First-principles data

K2Y2ZrSe6 (C2/m) was studied in r2SCAN+rVV10, where its zz component of the K electric-field-gradient tensor in its principal axis system equals -1.43 ×10²¹ V/m², its EFG asymmetry (K) equals 0.13, its magnitude of the K quadrupole coupling constant equals 2.08 MHz, its highest nuclear quadrupole resonance frequency of potassium equals 1.04 MHz, its zz component of the Y electric-field-gradient tensor in its principal axis system equals 0.85 ×10²¹ V/m² and its EFG asymmetry (Y) equals 0.26.